First-principles data

- HCl(ads) on Ru(0001): rev-vdW-DF2 (remark: some starts fell apart, so it may be short-lived) ΔZPE_ads 0.03 eV, Bader net charge Q_ads 0.03 e, adsorption-induced work function shift Δφ for a surface area of 1.02 nm² per adsorbate -0.45 eV, harmonic ν_max of the adsorbate 2611 1/cm
- CH3CH2CH3 adsorbed on Mo(111): rev-vdW-DF2 ΔZPE_ads 0 eV, Bader net charge Q_ads -0.05 e, adsorption-induced work function shift Δφ for a surface area of 1.2 nm² per adsorbate -0.39 eV, harmonic ν_max of the adsorbate 3005 1/cm
- HI on the Si-terminated (111) surface of NiSi2: rev-vdW-DF2 (remark: some starts fell apart, so it may be short-lived) ΔZPE_ads 0.03 eV, Bader net charge Q_ads -0.01 e, adsorption-induced work function shift Δφ for a surface area of 1.15 nm² per adsorbate -0.21 eV, harmonic ν_max of the adsorbate 2105 1/cm
- Al(EtCp)Cl2 adsorbed on Al-terminated RuAl(100): rev-vdW-DF2 ΔZPE_ads -0.09 eV, Bader net charge Q_ads -1.75 e, adsorption-induced work function shift Δφ for a surface area of 1.61 nm² per adsorbate 0.38 eV, harmonic ν_max of the adsorbate 3039 1/cm